Simulation summary

We ran DFT (r2SCAN) on BaSrTi2O6 (No. 38) (+2.4% biaxial strain in the (001) plane, other dimensions held) and found that its lowest optical phonon at the zone centre (negative if imaginary) is -202.8 cm⁻¹.

When TiHfCo2Si2 (No. 11) is calculated with PET-OMat-S (machine-learned potential), the lowest optical phonon at the zone centre (negative if imaginary) is 108.8 cm⁻¹.

When Sr3PCl3 (Pm-3m) is calculated with DFT-PBEsol, the lowest optical phonon at the zone centre (negative if imaginary) is 59.29 cm⁻¹, the mean electronic relative permittivity is 4.442, the long-wavelength refractive index (mean over directions) is 2.108 and the birefringence (extraordinary less ordinary index) is 0.000.

We ran DFT-PBEsol on TiN (-2% uniaxial strain along [001]) and found that its lowest optical phonon at the zone centre (negative if imaginary) is 524.7 cm⁻¹.

When Zn2SSe (P-4m2) (-1.2% uniaxial strain along [001]) is calculated with DFT-PBE, the lowest optical phonon at the zone centre (negative if imaginary) is 80.30 cm⁻¹, the mean electronic relative permittivity is 6.606 and the long-wavelength refractive index (mean over directions) is 2.570.

When GeSnSTe (No. 123) is calculated with MACE-MPA-0 (machine-learned potential), the lowest optical phonon at the zone centre (negative if imaginary) is -135.8 cm⁻¹.

We ran PET-MAD-S 1.6 (machine-learned potential) on CaSbBr (No. 43) and found that its lowest optical phonon at the zone centre (negative if imaginary) is -45.35 cm⁻¹.

When Mg4SSeTe2 (P-42m) is calculated with DFT-PBEsol, the lowest optical phonon at the zone centre (negative if imaginary) is 56.01 cm⁻¹, the mean electronic relative permittivity is 5.138 and the long-wavelength refractive index (mean over directions) is 2.267.